We ran AM05 on CdIn2SiO6 (R-3) and found that its hole effective mass (harmonic mean over directions) is 1.696 m₀. When ordered Cd₀.₂₅Zn₀.₇₅Se₀.₇₅Te₀.₂₅ (P3m1, #156) is calculated with r2SCAN, the hole effective mass (harmonic mean over directions) is 0.279 m₀. We ran r2SCAN on SrTeF₆ (C2/m, #12) (remark: doubtful) and found that its hole effective mass (harmonic mean over directions) is 1.265 m₀. We ran r2SCAN on Pb₅CdSe₆ (C2/m, #12) and found that its hole effective mass (harmonic mean over directions) is 0.467 m₀. We ran r2SCAN on ordered SrCaMgSb₀.₅As₀.₅P (Cm, #8) and found that its hole effective mass (harmonic mean over directions) is 0.353 m₀, its Γ-point frequency of the computational cell's topmost phonon branch is 304.8 1/cm and its energy of mixing ΔE_mix (reference states: Sr₂Ca₂Mg₂AsP₃ and Sr₂Ca₂Mg₂Sb₃As, both in space group Cm) is 12.54 meV per atom. We ran r2SCAN on Cs₂PdBr₃Cl (Amm2, #38) (remark: doubtful) and found that its hole effective mass (harmonic mean over directions) is 3.925 m₀. We ran rVV10 on AlGa₂P₃Ge₃S₃ (P31m, #157) and found that its hole effective mass (harmonic mean over directions) is 0.312 m₀, its G_Hill is 22.40 GPa, its VRH-averaged elastic modulus E is 55.62 GPa, its Γ-point frequency of the computational cell's topmost phonon branch is 402.2 1/cm, its energy of mixing ΔE_mix (reference states: AlPGeS and GaPGeS, both in space group P3m1) is -3.687 meV per atom and its VRH Poisson's ratio is 0.242. When YInI4 (C2/m) is calculated with rVV10, the hole effective mass (harmonic mean over directions) is 0.439 m₀, the G_Hill is 7.12 GPa, the VRH-averaged elastic modulus E is 18.30 GPa and the VRH Poisson's ratio is 0.284. When ScBrI₂ (C2/m, #12) is calculated with rVV10 (remark: doubtful), the hole effective mass (harmonic mean over directions) is 0.722 m₀. We ran LDA on YPb₂NbO₆ (C2/m, #12) and found that its hole effective mass (harmonic mean over directions) is 0.719 m₀. We ran optB86b-vdW on BiAsTe₃ (P2₁/m, #11) and found that its hole effective mass (harmonic mean over directions) is 0.477 m₀. When InGa2BAs3P (Cm) is calculated with r2SCAN, the hole effective mass (harmonic mean over directions) is 0.119 m₀, the Γ-point frequency of the computational cell's topmost phonon branch is 612.1 1/cm and the energy of mixing ΔE_mix (reference states: InGa₂BAs₄ and InGa₂BP₄, both in space group Cm) is 9.627 meV per atom. We ran r2SCAN on ordered MgSe₀.₅Te₀.₅ (R-3m, #166) and found that its hole effective mass (harmonic mean over directions) is 0.346 m₀. When RbAgH₂Br₄ (I222, #23) is calculated with r2SCAN (remark: doubtful), the hole effective mass (harmonic mean over directions) is 1.980 m₀. When Sc₃BrCl₂I₆ (Cm, #8) is calculated with HSE06+D3(BJ) (remark: doubtful), the hole effective mass (harmonic mean over directions) is 1.730 m₀. We ran PBEsol on YCuOS (P4/nmm) and found that its hole effective mass (harmonic mean over directions) is 0.733 m₀, its G_Hill is 45.55 GPa, its VRH-averaged elastic modulus E is 119.0 GPa, its single-crystal elastic constant C11 is 210.9 GPa and its single-crystal elastic constant C12 is 59.33 GPa. We ran LDA on SrPbN₂ (I-42d, #122) and found that its hole effective mass (harmonic mean over directions) is 0.382 m₀. We ran r2SCAN on ordered CdS₀.₄Se₀.₄Te₀.₂ (R3m, #160) and found that its hole effective mass (harmonic mean over directions) is 0.289 m₀. We ran LDA on YPb₂BiO₆ (C2/m, #12) and found that its hole effective mass (harmonic mean over directions) is 1.258 m₀. When LaPO₃ (R3m, #160) is calculated with AM05, the hole effective mass (harmonic mean over directions) is 1.423 m₀. We ran optB88-vdW on K3NaTe2 (P-4m2) (remark: doubtful) and found that its hole effective mass (harmonic mean over directions) is 8.297 m₀. When B₇P₂As₃Sb₂ (R3m, #160) is calculated with r2SCAN, the hole effective mass (harmonic mean over directions) is 0.280 m₀. We ran GLLB-SC on ordered BeZn₂STe₀.₅Se₁.₅ (C2, #5) and found that its hole effective mass (harmonic mean over directions) is 0.364 m₀. When CdCu₂SiSe₄ (I-42m, #121) is calculated with BEEF-vdW (remark: doubtful: the gap is so narrow that the bands may be inverted), the hole effective mass (harmonic mean over directions) is 0.180 m₀. We ran TASK on AgZn₃InTe₅ (P1, #1) and found that its hole effective mass (harmonic mean over directions) is 0.332 m₀. When LiBeP (P4/nmm, #129) is calculated with LDA (VWN), the hole effective mass (harmonic mean over directions) is 0.355 m₀. When OsSi₄As₄ (P1, #1) is calculated with r2SCAN, the hole effective mass (harmonic mean over directions) is 0.870 m₀. We ran PBEsol on LuTeH (P-6m2, #187) and found that its hole effective mass (harmonic mean over directions) is 0.144 m₀, its G_Hill is 62.83 GPa, its VRH-averaged elastic modulus E is 149.4 GPa, its single-crystal elastic constant C11 is 151.7 GPa, its single-crystal elastic constant C12 is 40.58 GPa and its single-crystal elastic constant C13 is 43.70 GPa. When ordered Cd₀.₂Zn₀.₈Se₀.₈Te₀.₂ (Imm2, #44) is calculated with PBEsol (remark: doubtful), the hole effective mass (harmonic mean over directions) is 0.530 m₀. When ordered Mg₀.₄Zn₀.₆O (I-4m2, #119) is calculated with mBJ, the hole effective mass (harmonic mean over directions) is 1.769 m₀. We ran r2SCAN on ordered Mg₀.₅Zn₀.₂₅Cd₀.₂₅Te (Pm, #6) and found that its hole effective mass (harmonic mean over directions) is 0.396 m₀, its Γ-point frequency of the computational cell's topmost phonon branch is 262.4 1/cm and its energy of mixing ΔE_mix (reference states: MgCdTe₂ and MgZnTe₂, both in space group Pmn21) is 3.648 meV per atom. We ran LAK on Al₆P₅As (Pmm2, #25) and found that its hole effective mass (harmonic mean over directions) is 0.456 m₀.